First-principles data

With r2SCAN+rVV10, we obtain for R-3c AlF3(01-12) with a Fm-3m Au(111) overlayer (remark: this method failed a lab check: work of separation) a work of separation of 0.298 J/m².
With r2SCAN+rVV10, we obtain for Fddd Ag2SO4(011) with a F-43m BAs(110) overlayer a work of separation of 1.19 J/m², a shortest distance across of 1.48 Å and an interface dipole of 0.182 eV.
With r2SCAN+rVV10, we obtain for F-43m YPtSb(110) with an I4/mmm Pt2Si(112) overlayer (remark: this method failed a lab check: work of separation) a work of separation of 2.25 J/m².
With r2SCAN+rVV10, we obtain for P63mc ZnO(10-10) with a Pnma LaAsTe(100) overlayer a work of separation of 1.15 J/m², a shortest distance across of 2.39 Å and an interface dipole of -2.12 eV.
Calculations on P63/m Si3N4(10-10) with a C2/m MnPS3(001) overlayer with r2SCAN+rVV10 yield a work of separation of 0.543 J/m², a shortest distance across of 2.41 Å and an interface dipole of -1.31 eV.
Calculations on P63/mmc Ru(0001) with a Pa-3 CuS2(100) overlayer, lattice match 2 with r2SCAN+rVV10 yield a work of separation of 2.85 J/m², a shortest distance across of 2.25 Å and a contact potential of 0.0886 eV.
Calculations on Pm-3m BaNbO3(111) on P63/mmc Al5C3N(0001) with r2SCAN+rVV10 (remark: this method failed a lab check: work of separation) yield a work of separation of 1.73 J/m².
With r2SCAN+rVV10, we obtain for Re(0001)/baddeleyite-structured HfO2(001) (remark: this method failed a lab check: a work of adhesion's change between two substrates) a work of separation of 1.82 J/m², a work of adhesion (at most twice the metal's surface energy) of 1.82 J/m² and a contact angle of 116 degrees.
With r2SCAN+rVV10, we obtain for P212121 Ag2GeO3(001) with a R-3c AlF3(10-14) overlayer a work of separation of 1.42 J/m², a shortest distance across of 1.83 Å and an interface dipole of 2.14 eV.
Calculations on Fm-3m NbC(100) with a P63/mmc Mg(10-10) overlayer with r2SCAN+rVV10 yield a work of separation of 1.65 J/m², a shortest distance across of 2.18 Å and a contact potential of -0.111 eV.
With r2SCAN+rVV10, we obtain for F-43m ZnSe(110) on I4/mmm Bi2O2Se(103) a work of separation of 0.543 J/m², a shortest distance across of 1.97 Å and an interface dipole of 0.680 eV.
With r2SCAN+rVV10, we obtain for P4/mbm Hf3Si2(110) with a P63/mcm Mn5Ge3(10-10) overlayer a work of separation of 3.60 J/m², a shortest distance across of 2.61 Å and a contact potential of 0.682 eV.
Calculations on Pnma IrGe(001) on P-4m2 Ga2AsP(001) [zincblende (100)] with r2SCAN+rVV10 (remark: this method failed a lab check: work of separation) yield a work of separation of 1.90 J/m².
With r2SCAN+rVV10, we obtain for F-43m ZnTe(110) on P212121 BeO2H2(001) a work of separation of 0.391 J/m², a shortest distance across of 2.08 Å and an interface dipole of 0.923 eV.
Calculations on P4/nmm SnO(001) on Cmc21 K2Se3(010) with r2SCAN+rVV10 yield a work of separation of 0.360 J/m², a shortest distance across of 2.61 Å and an interface dipole of 0.181 eV.
With r2SCAN+rVV10, we obtain for P42/mnm SnO2(110) with a Pm-3m KMgF3(110) overlayer, lattice match 2 a work of separation of 1.44 J/m², a shortest distance across of 2.03 Å and an interface dipole of -1.42 eV.